{"formula": "free-standing wz-GaN(11-20) (bulk space group P6_3mc, thickness of 10 cation layers)", "case": "with 1 HCl taken up on each face per 29 Å² cell", "xc": "r2SCAN+rVV10", "remark": "not checked against measurements", "ratio of mid-film to bulk polar displacement along the bulk polar direction [%]": 100, "magnitude of the in-plane cation–anion polar displacement at the film center [angstrom]": 0.640, "mid-film cation–anion polar displacement (out-of-plane magnitude) [angstrom]": 0.000}
{"formula": "Pca2_1 Hf0.5Zr0.5O2 (100) slab in vacuum (8 cation layers)", "case": "polar axis c, Hf and Zr in alternate planes, with 2 H2O taken up on each face per 26 Å² cell", "xc": "r2SCAN+rVV10", "remark": "not checked against measurements", "ratio of mid-film to bulk polar displacement along the bulk polar direction [%]": 98, "magnitude of the in-plane cation–anion polar displacement at the film center [angstrom]": 0.282, "surface-normal component of the polar displacement at mid-thickness (cations vs. anions, toward the positive face) [angstrom]": 0.006}